crystal, space group, method, shear elastic modulus [GPa], Young's modulus [GPa]
ZnTiTa₂O₈, "P2, monoclinic", r²SCAN, 77, 203
Sr₂Pd₃As₃, "Immm, orthorhombic", r²SCAN, 37, 97
Mg₅TeSe₄, "I4̄m2, tetragonal", r2SCAN+rVV10, 16, 43
MoNiP₂, "P6₃/mmc, hexagonal", r²SCAN, 117, 294